First-principles data

Within r2SCAN, Na3U2PuN6 (space group C2/m) is found to have a formation energy of -1.20 eV/atom. SrPd2Al3 (space group P6/mmm) was studied in r2SCAN, where its formation energy equals -0.75 eV/atom. Within r2SCAN, skutterudite Co2Sn3Se3 is found to have a formation energy of -0.35 eV/atom. Within r2SCAN, La2Ni4AlGe3 (space group P-4m2) is found to have a formation energy of -0.69 eV/atom. Within r2SCAN, potassium hexacyanoplatinate (K2Pt(CN)6) (space group P-31m) is found to have a formation energy of -0.01 eV/atom. La5Pt2Ge5 (space group C2/m) was studied in r2SCAN, where its formation energy equals -1.00 eV/atom. AgIn2Se4 (space group P-42m) was studied in r2SCAN+rVV10, where its formation energy equals -0.44 eV/atom. Ba6Zn2P (space group P21/c) was studied in r2SCAN, where its formation energy equals -0.39 eV/atom. CaMnRhAs2 (space group I-4m2) was studied in r2SCAN, where its formation energy equals -0.80 eV/atom. Within r2SCAN+rVV10, RbKAgAs (space group P21/m) is found to have a formation energy of -0.47 eV/atom. Cr3Se2S2 (space group C2/m) was studied in r2SCAN, where its formation energy equals -0.92 eV/atom. Within r2SCAN, Mo2Cr (space group P-3m1) is found to have a formation energy of 0.11 eV/atom. Within r2SCAN, ZrFeAs2 (space group P4/nmm) is found to have a formation energy of -0.69 eV/atom. C8H12CuN4O6V2 (space group P21/c) was studied in r2SCAN+rVV10, where its formation energy equals -0.65 eV/atom. Within r2SCAN+rVV10, Zn2SnAs3 (space group Cc) is found to have a formation energy of -0.17 eV/atom. TiMoGaC (space group P-3m1) was studied in r2SCAN, where its formation energy equals -0.52 eV/atom. K5ClF4 (space group R-3m) was studied in r2SCAN, where its formation energy equals -2.76 eV/atom. Zn(IO3)2·2H2O (space group P-1) was studied in r2SCAN+rVV10, where its formation energy equals -0.84 eV/atom. Within r2SCAN+rVV10, BaMgSe2 (space group Pnma) is found to have a formation energy of -1.92 eV/atom. Within r2SCAN, La3Ni8Zn3 (space group Immm) is found to have a formation energy of -0.27 eV/atom. Ca2Sc3S6 (space group C2/m) was studied in r2SCAN, where its formation energy equals -2.30 eV/atom. Within r2SCAN, Ni4Pt5 (space group P1) is found to have a formation energy of -0.07 eV/atom. Within r2SCAN+rVV10, Y2NiSb4 (space group P-4m2) is found to have a formation energy of -0.86 eV/atom. Within r2SCAN, Sr3Pd20P6 (space group Fm-3m) is found to have a formation energy of -0.66 eV/atom.